Computed values

formula & symmetry & case & method & remark & result & experiment \\
\hline
wurtzstannite copper zinc tin sulfide & - & substitutional Cd impurity at the Zn site, 1 in every 4 substituted & hybrid DFT (HSE06) & doubtful & computed largest energy gap near the Fermi level 1.206 eV & - \\
Ti-Rh compound Ti$_{4}$Rh$_{3}$ & R$\bar{3}$ & neutral Ti vacancy (next to 8 Ti), Rh-rich limit, 28-atom supercell & optB88-vdW & doubtful: it includes the strain energy of another functional's geometry & defect formation energy -0.12 eV & - \\
RuRb$_{2}$Cl$_{5}$Br & I4mm & - & DFT (r2SCAN) & - & formation energy from the elements -1.47 eV/atom & - \\
InGeS$_{3}$ & - & neutral In vacancy in a sheet, 30-atom supercell, referenced to the pure elements & DFT (r2SCAN) & - & defect formation energy 1.91 eV & - \\
MgCdHg$_{4}$S$_{6}$ (magnesium cadmium mercury sulfide) & Cm & - & LAK & - & hole effective mass (harmonic mean over directions) 0.334 m0 & - \\
TlHClBr & Cm & (010) surface plane, 10.0 Å slab & hybrid DFT (HSE06) & - & VBM depth below vacuum 6.65 eV & - \\
In2S3 & R-3c & Ga substituting for In, 1 in 12 & DD-r2SCANH & - & computed largest energy gap near the Fermi level 1.667 eV; computed HOMO-LUMO gap 1.667 eV & undoped In2S3 (β, I41/amd): band gap = 2.0 eV \\
ordered Ba$_{2}$AuAs$_{0.5}$P$_{0.5}$ & P2/m & - & DFT (r2SCAN) & - & lattice parameter a 8.108 Å; b-axis length 4.761 Å; c 8.250 Å & - \\
Sc4Ru3Fe & I4/mmm & (100) surface, 8.9 Å film & hybrid DFT (HSE06) & doubtful: it includes the strain energy of another functional's geometry & surface energy σ 1.94 J/m² & - \\
FeSi & Pm-3m & Mo substituting for Fe, 1 in 16 & DFT-PBEsol & - & density of states within about 0.4 eV of the Fermi energy 0.362 states/eV per atom & - \\
ordered In$_{0.2}$Ga$_{0.8}$N & Imm2 & neutral N vacancy (next to 2 Ga and 2 In), 30-atom simulation cell & DFT (r2SCAN) & - & avg. 1NN radial relaxation around the defect (+ outward, − inward) -0.079 Å; largest atomic shift in the host crystal 0.249 Å & - \\
Te$_{2}$As$_{2}$S & R$\bar{3}$m & - & r2SCAN+rVV10 & doubtful & hole effective mass (harmonic mean over directions) 0.287 m0 & - \\
MgIr4NiGa2 & P4/mmm & neutral Ir vacancy, 32-atom cell & OFR2 & - & density of states within about 0.4 eV of the Fermi energy 0.571 states/eV per atom; spin polarization around the Fermi energy -6.81 %; total spin magnetic moment of the cell 5.364 μB; maximum site-projected spin moment 0.796 μB & - \\
ZrGeO4 & P21/c & - & HSE06@PBE & - & computed band gap 4.40 eV & - \\
HgSe & Pnma & sheet, 3 layers & HISS & - & computed minimum direct band gap 1.383 eV; hole effective mass (harmonic mean over directions) 0.215 m0 & bulk HgSe (F-43m): band gap = 0.0 eV (zero-gap material) \\
Ga$_{2}$SiSe & I$\bar{4}$2d & (110) surface plane, 8.0 Å slab & DFT-PBEsol & - & electron affinity 4.18 eV & - \\